Simulation summary

Formula; Case; Functional; max. displacement of host atoms [angstrom]
orthorhombic CdP2; neutral P monovacancy (VP) (site 1 of 2), 24-atom cell; DFT (r2SCAN); 0.353